Calculated properties

DFT-PBEsol gives TiZn5 [P2/m] an atomic volume of 14.2 A^3/atom. PET-OMAD-S+D3(BJ) (machine-learned potential) gives As$_{3}$Ga$_{6}$P$_{2}$Sb [Pmm2] an atomic volume of 21.9 A^3/atom. DD-r2SCANH predicts that As$_{2}$BeP$_{2}$Sn$_{2}$Zn [P1] has a theoretical band gap E$_{g}$ of 1.52 eV. DFT-PBEsol gives SrScAg2 [P4/mmm] an electron-phonon resistivity at 300 K of 23.6 μΩ cm. DFT-PBEsol gives YAgSi [P-6m2] a lowest zone-center optical phonon frequency (negative if imaginary) of 117.2 1/cm. HSE06+D3(BJ) gives ClSbSe [C2/m] a theoretical band gap E$_{g}$ of 1.26 eV. DFT-PBEsol predicts that AlBGa$_{3}$P$_{5}$ [R3m] has a bulk modulus B of 93 GPa. DFT-HSE06 gives AgNb$_{4}$Pd [Cmmm] (lattice parameters set to Zr$_{4}$PdAg values) a density of states within about 0.2 eV of the Fermi energy of 1.257 states/eV per atom. rVV10 gives CdBiSbF8 [Cm] (remark: without LO-TO splitting) a highest Γ-point phonon frequency of 517 1/cm. HSEsol gives TiCu2 [Fd-3m] a net magnetic moment μ of 0.79 μB/atom. DFT-r2SCAN gives Al$_{3}$AsInP$_{3}$ [P3m1] a lowest zone-center optical phonon frequency (negative if imaginary) of 58.57 1/cm. BLYP predicts that Fe$_{2}$Ni$_{3}$ [I4/mmm] has a density of states within about 0.2 eV of the Fermi energy of 0.696 states/eV per atom, a spin polarisation of the electronic states near the Fermi level of -53.51 % and a largest local spin magnetic moment μ$_{spin}$ of 2.675 μ_B. PET-OMat-S+D3(BJ) (machine-learned potential) gives BiSSbSeTe [Cm] ((100)-plane biaxial strain: +1%) (remark: without LO-TO splitting) a highest Γ-point phonon frequency of 229 1/cm. v2-sregTM predicts that Ag$_{3}$Cs$_{3}$P$_{2}$ [R-3m] has a directional harmonic mean hole mass ⟨1/m$_{h}$*⟩⁻¹ of 1.060 m₀. r2SCAN+D3(BJ)-ATM gives Cs$_{3}$La$_{3}$S$_{5}$Te [Cm] (remark: doubtful: it includes the strain energy of another functional's geometry) a formation energy from the elements of -2.14 eV/atom. DFT-PBEsol gives HfNZr [Pmn2$_{1}$] a theoretical band gap E$_{g}$ of 0.00 eV.